Mo3Se2S4 [C2/c] by DFT-r2SCAN -> net magnetization 0.00 Bohr magnetons per atom
RbLi₆Te [#123] by DFT-PBEsol -> net magnetization 0.00 Bohr magnetons per atom
PbLa2S4 [I-42d] by DFT-r2SCAN -> net magnetization 0.00 Bohr magnetons per atom
YInSiO5 [C2/c] by DFT-r2SCAN -> net magnetization 0.00 Bohr magnetons per atom
LiAuSn [#194] by r2SCAN+rVV10 -> net magnetization 0.00 Bohr magnetons per atom
Li2Pt2ZnGe2 [Pmm2] by DFT-r2SCAN -> net magnetization 0.00 Bohr magnetons per atom
TlFeS₂ [#12] by r2SCAN+rVV10 -> net magnetization 0.00 Bohr magnetons per atom
Rb2Tl2GeO4 [P21/c] by r2SCAN+rVV10 -> net magnetization 0.00 Bohr magnetons per atom
BaPbO₂ [#43] by DFT-r2SCAN -> net magnetization 0.00 Bohr magnetons per atom
Ba₄Nb₇O₁₅ [#123] by DFT-r2SCAN -> net magnetization 0.00 Bohr magnetons per atom
IrBeSi [Pnma] by DFT-r2SCAN -> net magnetization 0.00 Bohr magnetons per atom
Th2PPo [R-3m] by DFT-PBEsol -> net magnetization 0.00 Bohr magnetons per atom
double perovskite La2FeCrO6 [R-3] by r2SCAN+U -> net magnetization 0.20 Bohr magnetons per atom
K₃BaMgSn [#63] by DFT-r2SCAN -> net magnetization 0.00 Bohr magnetons per atom
CsCl-type LiPb by DFT-r2SCAN -> net magnetization 0.00 Bohr magnetons per atom
SrAg₅ [#191] by DFT-PBE -> net magnetization 0.00 Bohr magnetons per atom
ZnAl₂ [#164] by DFT-r2SCAN -> net magnetization 0.00 Bohr magnetons per atom
ScIrGe [#62] by DFT-r2SCAN -> net magnetization 0.00 Bohr magnetons per atom
TiNbN₂ [#166] by DFT-r2SCAN -> net magnetization 0.00 Bohr magnetons per atom
Tl4Al3Ge3O12Br [P-43n] by DFT-r2SCAN -> net magnetization 0.00 Bohr magnetons per atom
W₂BeB₃ [#25] by DFT-PBEsol -> net magnetization 0.00 Bohr magnetons per atom
NpHS [#187] by DFT-r2SCAN -> net magnetization 0.00 Bohr magnetons per atom
CdZnTi₂O₆ [#146] by DFT-r2SCAN -> net magnetization 0.00 Bohr magnetons per atom
Zr₆MoTe₂ [#189] by DFT-r2SCAN (remark: the magnetic order is undecided) -> net magnetization 0.13 Bohr magnetons per atom
hexagonal CdS by optB86b-vdW -> net magnetization 0.00 Bohr magnetons per atom
PtI2 [Pnma] by r2SCAN+rVV10 -> net magnetization 0.00 Bohr magnetons per atom
PbFCl-type BaIF by DFT-r2SCAN -> net magnetization 0.00 Bohr magnetons per atom
LiAsTe₂ [#166] by DFT-r2SCAN -> net magnetization 0.00 Bohr magnetons per atom
fergusonite YNbO₄ by r2SCAN+rVV10 -> net magnetization 0.00 Bohr magnetons per atom
Rb6OTe2 [P-31m] by r2SCAN+rVV10 -> net magnetization 0.00 Bohr magnetons per atom
CuAuS [#63] by DFT-HSE06 -> net magnetization 0.00 Bohr magnetons per atom
Pt3Hg [P4/mmm] by DFT-PBEsol -> net magnetization 0.00 Bohr magnetons per atom